DFT results

Q: What does LAK on r2SCAN geometries give for an In atom (bonded to 5 O; 3.66 Å from the defect) at interstitial H (charge +1; as a hydroxyl; nearest metals In at 2.6 Å, In at 2.6 Å, In at 2.6 Å, In at 2.7 Å and In at 2.8 Å) in amorphous In2O3 (remark: such values missed their lab check, which had only other elements; a learned potential made the glass)?
A: The QCC C_Q for In-115 is -216 MHz.

Q: What does r2SCAN give for a Nb–Sr defect pair (Nb_{Hf}–Sr_{Hf}) in m-HfO2 (minimum-energy configuration at every charge state) (remark: not checked against measurements)?
A: The (-1/-2) CTL above the VBM is 3.61 eV, the shift per unit pressure of the (-1/-2) defect level measured from the valence band edge, ET − EV is 18 meV/GPa and the d[EC − ε(-1/-2)]/dP is -13 meV/GPa.

Task: estimate the r2SCAN+rVV10 result for Sb2Te3 [R-3m] (tetradymite structure, uniaxial tensile stress along [2-1-10]).
Answer: transverse strain perpendicular to the loading direction and to [01-10] at 1% tensile strain -0.4 %, transverse strain perpendicular to the loading direction and to [01-10] at 2.5% tensile strain -1.0 % and transverse strain perpendicular to the loading direction and to [01-10] at 5% tensile strain -2.2 %

Task: estimate the r2SCAN+rVV10 result for the band of the symmetric Cu-O stretch of O bonded to three Cu (one mode per cell) at the reacting site after the step MoO2Cl2 → MoOCl2* + O* on adsorbate-free Cu(111) (in-plane cell area of 0.9 nm²) (remark: the product may have lower forms).
Answer: ⟨d⟩ of the stretching bonds 1.870 angstrom and Cartesian interatomic force constant along the bond 9.3 eV/Å²

Q: What does HSE06 on r2SCAN geometries give for a Ga atom (bonded to 5 O at 1.89 to 2.06 Å) in amorphous Ga2O3 (defect-free, quenched sample 7) (remark: such values missed their lab check; a learned potential made the glass)?
A: The ⁷¹Ga quadrupole coupling constant (C_Q) is 16.6 MHz.

Task: estimate the harmonic transition-state theory on optB88-vdW//rev-vdW-DF2 result for the conversion of adsorbed CHCCHO and adsorbed oxygen into adsorbed CHCCO and adsorbed OH on Rh(100) (remark: the same calculation in rev-vdW-DF2 missed its lab check on barriers).
Answer: log10(kf/s⁻¹) at 200 °C, per site at unit coverages 2.3, log10(kf/s⁻¹) at 300 °C, per site at unit coverages 4.3, log10(kf/s⁻¹) at 400 °C, per site at unit coverages 5.7 and log10 kb (s⁻¹ per site, unit coverages) at 300 °C 3.0

Task: estimate the DD-PBE0 result for an H-occupied O vacancy in amorphous In-Si oxide with In:Si = 14:1 (mean of the values at the individual sites) (remark: a learned potential made the glass; not checked against measurements; in r2SCAN it would probably ionise first at some sites).
Answer: easiest single-hop barrier for conversion of metal-bound hydrogen to hydroxyl, charge state +1 1.07 eV and smallest activation energy for an elementary H jump between metal cations, charge state +1 1.49 eV

Task: estimate the r2SCAN molecular dynamics result for the recoil ejection of Cl from the surface of monolayer of MoS2, then modified (added Cl: 2.9 per nm²) (kick along the outward normal to the Cl atom, which has 2 Cl-Mo bonds to the surface and lies 4.29 Å below the highest atom, 1.40 nm² cell at 0 K, one trajectory after a recoil of 4.789 eV).
Answer: upward displacement of the Cl atom at 125.3 fs 3.51 angstrom, upward displacement of the Cl atom at 159.27 fs 4.05 angstrom, upward displacement of the Cl atom at 193.25 fs 4.54 angstrom, upward displacement of the Cl atom at 227.22 fs 5.01 angstrom, upward displacement of the Cl atom at 265.44 fs 5.51 angstrom and upward displacement of the Cl atom at 307.9 fs 6.03 angstrom

Q: What does HSE06 give for interstitial O near the interface of SiO2 on Si0.75Ge0.25(001) strained to Si (1.8 Å into the Si0.75Ge0.25 from interface 1, bonded to 2 Si at charge 0, bonded to 2 Si at charge -2) (remark: one site in one model; shallow levels aren't counted; the defect moves or rebonds away from this site)?
A: The equilibrium defect charge state across the full band gap of Si0.75Ge0.25 is 0.00 e.

Q: What does RPBE//rev-vdW-DF2 give for Al(CH3)2 on Al-terminated Al3Ta(110) with 17.2 F atoms per nm² preadsorbed (in-plane cell area 1.4 nm²) (remark: the same calculation in rev-vdW-DF2 missed its lab check on clean surfaces; the surface itself rearranges; the layer rearranges into a lower form than its reference; may include a further rebuilding of the surface; the layer is metastable)?
A: The formation energy relative to Al(s), CH4(g) and H2(g) is 0.70 eV.

Q: What does r2SCAN+rVV10 give for a free-standing ZrO2 slab (parent phase: non-polar orthorhombic Pbcn, orientation: (100), cation layers: 6) (indexed in a 5.0 × 5.6 × 5.2 Å basis, double-sided HF adsorption, 1 per side per 29 Å² cell) (remark: not checked against measurements; the Pbcn crystal isn't quite a minimum)?
A: The vertical distance from cation layer 1 to cation layer 2, counted from the surface and averaged over the upper and lower faces is 2.335 angstrom, the vertical distance from cation layer 2 to cation layer 3, counted from the surface and averaged over the upper and lower faces is 2.603 angstrom and the vertical distance from cation layer 3 to cation layer 4, counted from the surface and averaged over the upper and lower faces is 2.369 angstrom.

Q: What does r2SCAN give for an In atom (bonded to 5 O; 3.21 Å from the defect) at interstitial H (charge -1; as H on metal; nearest metals Zn at 1.6 Å, In at 1.9 Å, Zn at 2.2 Å, In at 3.2 Å and In at 3.2 Å) in amorphous In-Zn oxide (In:Zn = 1:1) (remark: such values missed their lab check, which had only other elements; a learned potential made the glass; usually not the lowest form at this charge; the sign means little, as η is near 1)?
A: The QCC C_Q for In-115 is -160 MHz and the electric field gradient asymmetry parameter is 0.90.

Q: What does r2SCAN give for a Sn–C defect pair (Sn_{C}–C_{i}) in cubic diamond (C) (charge -2, Cs symmetry, local vibrational mode: the 6th highest of 6 found about its light atoms, mostly of atoms other than the defect's C) (remark: the defect has a further local mode, which wasn't calculated)?
A: The normalized kinetic energy distribution (KED) weight of the C atom contributing 4th most to the mode out of 6 nearby is 0.04, the normalized kinetic energy distribution (KED) weight of the C atom contributing 5th most to the mode out of 6 nearby is 0.03 and the normalized kinetic energy distribution (KED) weight of the C atom contributing 6th most to the mode out of 6 nearby is 0.02.

Task: estimate the r2SCAN result for migration of the Ag interstitial in tetragonal rutile SnO2 (path: the lowest for long-range travel along one line, charge +2) (remark: the supercell may bias an open shell's anisotropy; not checked against measurements).
Answer: biaxial strain sensitivity of the activation energy for migration, (001) plane, tension positive -3 meV/% and strain derivative of the migration barrier for uniaxial stress along [100] (tensile strain positive) -1 meV/%

Q: What does r2SCAN+rVV10 give for the (11-20) face of 4H-SiC, initially bare, after uptake of 14.9 F per square nanometre (surface area of 1.07 nm² per cell) (remark: a rebuilt layer, which a real surface needn't reach; from a provisional projection)?
A: The initial mean ICOHP of intact Si–C backbonds, surface Si later bonded to 1 added F is -8.01 eV and the bond-averaged ICOHP for intact back bonds from surface Si with 1 added F to neighboring C, after modification is -7.37 eV.

Task: estimate the r2SCAN+rVV10 result for a C atom (in C2H6N; bonded to 3 H and N; one of 2 alike) of the adsorbed product of the step Ti(NMe2)4 → Ti(NMe2)3* + NMe2* on adsorbate-free Ir(111) (adsorbate coverage of 0.98 per nm²) (remark: the product may have lower forms).
Answer: d(C–H) 1.10 angstrom, d(C–N) 1.47 angstrom and z − z(top heavy atom of the adsorbate-free surface) 2.7 angstrom